Compound & Symmetry & Theory & Energy of formation [eV per atom] \\
\hline
MgCu₂Zn & P4/mmm, #123 & TM & -0.05 \\